DFT results

Within SOGGA11, Li₂CuPS₄ [I4̄2m, tetragonal] is found to have an average volume per atom of 17.9 Å3/atom.